Computed values

NH2/NH-terminated β-Si3N4(0001) with 6.0 NH2 nm⁻² and 6.0 NH nm⁻², C atom (in C4H12N2Si; bonded to 3 H and N; one of 4 alike) of the adsorbed product of the step N-SiH(NMe2)2* + H → N-Si(NMe2)2* + H2 (earlier: SiH(NMe2)3 binds at N-H and loses NMe2 as HNMe2), 0.67 nm⁻² coverage / r2SCAN ΔSCF on r2SCAN+rVV10 geometries (remark: not checked against measurements; the product may have lower forms) / core-level C 1s binding-energy shift (relative to C bonded to 3 H and N in gaseous SiH(NMe2)3) -1.15 eV / initial-state part of the C 1s shift (relative to C bonded to 3 H and N in gaseous SiH(NMe2)3) -0.14 eV / final-state (screening) part of the C 1s shift (relative to C bonded to 3 H and N in gaseous SiH(NMe2)3) -1.01 eV
bare GaN(10-10), C atom (in C8H13Pt; bonded to H and 2 C; one of 2 alike) of reacted Pt(MeCp)Me3 (split into C8H13Pt (on Ga and N) and CH3 (on Ga)), coverage 1.01 per nm² / r2SCAN ΔSCF on r2SCAN+rVV10 geometries (remark: not checked against measurements; other products may be lower) / core-level C 1s binding-energy shift (relative to C bonded to H, 2 C and Pt in gaseous Pt(MeCp)Me3, a mean over 4 such atoms) -0.35 eV / initial-state part of the C 1s shift (relative to C bonded to H, 2 C and Pt in gaseous Pt(MeCp)Me3, a mean over 4 such atoms) 1.09 eV / final-state (screening) part of the C 1s shift (relative to C bonded to H, 2 C and Pt in gaseous Pt(MeCp)Me3, a mean over 4 such atoms) -1.44 eV
bare W(110), C atom (bonded to 3 H and C; one of 3 alike) of intact adsorbed GaEt3, coverage 0.88 per nm² / RPBE ΔSCF on r2SCAN+rVV10 geometries (remark: not checked against measurements; at best metastable, as a reacted form is lower) / core-level C 1s binding-energy shift (relative to C bonded to 3 H and C in gaseous GaEt3, after adding the adsorbate-free surface's work function) -1.03 eV
bare C54-phase TiSi2(001), C atom (bonded to 3 H and B) of intact adsorbed BMe3, 0.64 nm⁻² coverage / r2SCAN ΔSCF on r2SCAN+rVV10 geometries (remark: not checked against measurements; the thin slab distorts; the surface is metastable, as it has a lower form; a bond of the surface opens) / core-level C 1s binding-energy shift (relative to C bonded to 3 H and B in gaseous BMe3, after adding the adsorbate-free surface's work function) -2.05 eV / initial-state part of the C 1s shift (relative to C bonded to 3 H and B in gaseous BMe3, after adding the adsorbate-free surface's work function) 0.69 eV / final-state (screening) part of the C 1s shift (relative to C bonded to 3 H and B in gaseous BMe3, after adding the adsorbate-free surface's work function) -2.74 eV
SiO2 on the polar faces of 4H-SiC, C atom (bonded to 3 Si at 1.77 to 1.78 Å; 2.1 Å from the defect's centre; 5.9 Å into the 4H-SiC from the interface at the C face (000-1) of 4H-SiC) at a Si vacancy (charge -3; spin moment 1 μB; 3.8 Å into the 4H-SiC from the interface at the C face (000-1) of 4H-SiC) in a stack / PBEsol ΔSCF on HSE06 geometries (remark: atoms' shifts narrowly missed their lab check; one small model of the interface; the mean of any spin-split line) / core-level C 1s binding-energy shift (relative to the mean line inside the 4H-SiC without the defect) -2.88 eV
bare, unpassivated (100) TiN, C atom (in C4H10N; bonded to 3 H and C; one of 2 alike) of the adsorbed product of the step SiH2(NEt2)2 → SiH2(NEt2)* + NEt2*, 0.86 nm⁻² coverage / r2SCAN ΔSCF on r2SCAN+rVV10 geometries (remark: not checked against measurements; the program warned about the relaxation's electronic state; the product may have lower forms; the hole is probably overscreened in this small cell) / core-level C 1s binding-energy shift (relative to C bonded to 3 H and C in gaseous SiH2(NEt2)2, after adding the adsorbate-free surface's work function) -1.67 eV / final-state (screening) part of the C 1s shift (relative to C bonded to 3 H and C in gaseous SiH2(NEt2)2, after adding the adsorbate-free surface's work function) -1.73 eV
bare m-ZrO2(-111) surface, C atom (in C2H6N; bonded to 3 H and N; C-N 1.44 Å) of reacted Zr(NMe2)4 (split into C6H18N3Zr (on O and Zr) and C2H6N (on Zr)), 0.75 nm⁻² coverage / PBEsol ΔSCF on r2SCAN+rVV10 geometries (remark: not checked against measurements; other products may be lower) / core-level C 1s binding-energy shift (relative to C bonded to 3 H and N in gaseous Zr(NMe2)4, a mean over 8 such atoms) -0.80 eV
bare Mo(110), C atom (in C2H6N; bonded to 3 H and N; one of 2 alike) of reacted W(NtBu)2(NMe2)2 (split into C10H24N3W (on Mo) and C2H6N (on Mo)), coverage 0.65 per nm² / RPBE ΔSCF on r2SCAN+rVV10 geometries (remark: not checked against measurements; other products may be lower) / core-level C 1s binding-energy shift (relative to C bonded to 3 H and N in gaseous W(NtBu)2(NMe2)2, after adding the adsorbate-free surface's work function) -0.89 eV
pristine rhodium (111) substrate, C atom (bonded to H and 2 C, and to Rh of the surface; one of 4 alike) of intact adsorbed CpH, 1.01 nm⁻² coverage / RPBE ΔSCF on r2SCAN+rVV10 geometries (remark: not checked against measurements) / core-level C 1s binding-energy shift (relative to C bonded to H and 2 C in gaseous CpH, a mean over 4 such atoms, after adding the adsorbate-free surface's work function) -1.38 eV
clean rutile-SnO2(110) slab, C atom (in C5HF6O2; bonded to O and 2 C; one of 2 alike) of reacted hexafluoroacetylacetone (enol) (split into C5HF6O2 (on Sn) and H (on O)), 0.78 nm⁻² coverage / HSE06 ΔSCF on r2SCAN+rVV10 geometries (remark: not checked against measurements; other products may be lower; less sure, as electrons probably drifted into a level that the hole pulls down) / core-level C 1s binding-energy shift (relative to C bonded to O and 2 C in gaseous Hhfac, a mean over 2 such atoms) -0.87 eV
gaseous diethylamine (HNEt2), C atom (bonded to 3 H and C; one of 2 alike), in the isolated-molecule limit / all-electron r2SCAN ΔSCF on r2SCAN+rVV10 geometries / core-level C 1s binding-energy shift (relative to C bonded to 4 H in gaseous CH4) -0.30 eV
hydroxyl-terminated α-Al2O3(0001) at a bridging OH coverage of 15.3 nm⁻², C atom (in a molecule with no bond to the surface; bonded to O and Co; one of 2 alike) of intact adsorbed CoCp(CO)2, 0.73 nm⁻² coverage / PBEsol ΔSCF on r2SCAN+rVV10 geometries (remark: not checked against measurements; less sure, as electrons probably drifted into a level that the hole pulls down) / core-level C 1s binding-energy shift (relative to C bonded to O and Co in gaseous CoCp(CO)2) -0.73 eV
hydroxylated monoclinic HfO2(-111) surface (2.3 terminal OH/nm², 2.3 bridging OH/nm²), C atom (in C12H29N3Ta; bonded to 2 H, N and C; one of 4 alike) of the adsorbed product of the step O-H* + Ta(NtBu)(NEt2)3 → O-Ta(NtBu)(NEt2)2* + HNEt2, 0.76 nm⁻² coverage / HSE06 ΔSCF on r2SCAN+rVV10 geometries (remark: not checked against measurements; the product may have lower forms) / core-level C 1s binding-energy shift (relative to C bonded to 2 H, N and C in gaseous Ta(NtBu)(NEt2)3, a mean over 6 such atoms) -0.42 eV
pristine iridium (111) substrate, C atom (in C5H4; bonded to H and 2 C, and to Ir of the surface; C-C 1.42 to 1.48 Å, C-surface Ir 2.32 Å; one of 2 alike) of the adsorbed product of the step C5H5* → C5H4* + H* (earlier: Cp is adsorbed alone), 0.98 nm⁻² coverage / r2SCAN ΔSCF on r2SCAN+rVV10 geometries (remark: not checked against measurements; the product may have lower forms) / core-level C 1s binding-energy shift (relative to C bonded to H and 2 C in gaseous CpH, C-C 1.35 to 1.46 Å, after adding the adsorbate-free surface's work function) -0.56 eV / initial-state part of the C 1s shift (relative to C bonded to H and 2 C in gaseous CpH, C-C 1.35 to 1.46 Å, after adding the adsorbate-free surface's work function) 2.61 eV / final-state (screening) part of the C 1s shift (relative to C bonded to H and 2 C in gaseous CpH, C-C 1.35 to 1.46 Å, after adding the adsorbate-free surface's work function) -3.17 eV
adsorbate-free Ge(100) with buckled Ge-Ge dimers in a p(2×2) arrangement, C atom (bonded to 3 H and N; one of 8 alike) of intact adsorbed Sn(NMe2)4, 0.78 nm⁻² coverage / PBEsol ΔSCF on r2SCAN+rVV10 geometries (remark: not checked against measurements; at best metastable, as a reacted form is lower; less sure, as electrons probably drifted into a level that the hole pulls down) / core-level C 1s binding-energy shift (relative to C bonded to 3 H and N in gaseous Sn(NMe2)4) 0.02 eV
bare h-La2O3(0001), C atom (bonded to 3 H and Si; one of 6 alike) of intact adsorbed SiMe3(NHSiMe3), 0.83 nm⁻² coverage / PBEsol ΔSCF on r2SCAN+rVV10 geometries (remark: not checked against measurements; a little less sure, as it converged slowly) / core-level C 1s binding-energy shift (relative to C bonded to 3 H and Si in gaseous SiMe3(NHSiMe3)) -0.50 eV
pristine aluminum (111) substrate, C atom (in C2H6Al; bonded to 3 H and Al; one of 2 alike) of the adsorbed product of the step AlHMe2 → AlMe2* + H*, 0.91 nm⁻² coverage / RPBE ΔSCF on r2SCAN+rVV10 geometries (remark: not checked against measurements; the product may have lower forms) / core-level C 1s binding-energy shift (relative to C bonded to 3 H and Al in gaseous AlHMe2, after adding the adsorbate-free surface's work function) -2.30 eV
pristine tantalum (110) substrate, C atom (bonded to H and 2 C, and to 3 Ta of the surface; one of 2 alike) of intact adsorbed HfCp(NMe2)3, 0.81 nm⁻² coverage / PBEsol ΔSCF on r2SCAN+rVV10 geometries (remark: not checked against measurements; partly dissociated, with a bond stretched by over 18%) / core-level C 1s binding-energy shift (relative to C bonded to H, 2 C and Hf in gaseous HfCp(NMe2)3, after adding the adsorbate-free surface's work function) -0.23 eV
α-cristobalite SiO2(101) with OSiMe3 and OH coverages of 2.4 and 2.4 nm⁻², C atom (in CH2O; bonded to 2 H and O, and to C of the surface) of reacted HCHO (turned into C2H5O (with CH3 from the slab, on Si)), 0.61 nm⁻² coverage / r2SCAN ΔSCF on r2SCAN+rVV10 geometries (remark: not checked against measurements; one of several forms of this termination; other products may be lower) / core-level C 1s binding-energy shift (relative to C bonded to 2 H and O in gaseous HCHO) -3.18 eV / initial-state part of the C 1s shift (relative to C bonded to 2 H and O in gaseous HCHO) -1.28 eV / final-state (screening) part of the C 1s shift (relative to C bonded to 2 H and O in gaseous HCHO) -1.90 eV
pristine titanium (0001) substrate, C atom (in C5H7O; bonded to H and 2 C, and to Ti of the surface) of reacted acetylacetone (enol) (split into C5H7O (on Ti), O (on Ti) and H (on Ti)), 0.84 nm⁻² coverage / r2SCAN ΔSCF on r2SCAN+rVV10 geometries (remark: not checked against measurements; other products may be lower) / core-level C 1s binding-energy shift (relative to C bonded to H and 2 C in gaseous Hacac, after adding the adsorbate-free surface's work function) -1.66 eV / initial-state part of the C 1s shift (relative to C bonded to H and 2 C in gaseous Hacac, after adding the adsorbate-free surface's work function) 1.48 eV / final-state (screening) part of the C 1s shift (relative to C bonded to H and 2 C in gaseous Hacac, after adding the adsorbate-free surface's work function) -3.14 eV
bare (101) surface of anatase TiO2, C atom (in C8H24N4Ta; bonded to 3 H and N; C-N 1.45 Å; one of 2 alike) of the adsorbed product of the step Ta(NMe2)5 → Ta(NMe2)4* + NMe2*, 0.86 nm⁻² coverage / r2SCAN ΔSCF on r2SCAN+rVV10 geometries (remark: not checked against measurements; the product may have lower forms) / core-level C 1s binding-energy shift (relative to C bonded to 3 H and N in gaseous Ta(NMe2)5) 0.83 eV / initial-state part of the C 1s shift (relative to C bonded to 3 H and N in gaseous Ta(NMe2)5) 1.86 eV / final-state (screening) part of the C 1s shift (relative to C bonded to 3 H and N in gaseous Ta(NMe2)5) -1.03 eV
bare Pt(111), C atom (in CH3Al; bonded to 3 H and Al) of reacted AlMe3 (split into CH3Al (on Pt) and 2 × CH3 (on Pt)), coverage 0.94 per nm² / RPBE ΔSCF on r2SCAN+rVV10 geometries (remark: not checked against measurements; other products may be lower) / core-level C 1s binding-energy shift (relative to C bonded to 3 H and Al in gaseous AlMe3, after adding the adsorbate-free surface's work function) -0.55 eV
0.25 ML O(hcp)/Ru(0001)-(2×2), C atom (bonded to 3 H and C; one of 2 alike) of intact adsorbed HNEt2, 0.99 nm⁻² coverage / r2SCAN ΔSCF on r2SCAN+rVV10 geometries (remark: not checked against measurements; the hole is probably overscreened in this small cell) / core-level C 1s binding-energy shift (relative to C bonded to 3 H and C in gaseous HNEt2, after adding the adsorbate-free surface's work function) -0.71 eV / final-state (screening) part of the C 1s shift (relative to C bonded to 3 H and C in gaseous HNEt2, after adding the adsorbate-free surface's work function) -1.90 eV
adsorbate-free 4H-SiC(11-20) surface, C atom (bonded to 3 H and C) of intact adsorbed EtSH, 0.93 nm⁻² coverage / PBEsol ΔSCF on r2SCAN+rVV10 geometries (remark: not checked against measurements; at best metastable, as a reacted form is lower) / core-level C 1s binding-energy shift (relative to C bonded to 3 H and C in gaseous EtSH) -0.31 eV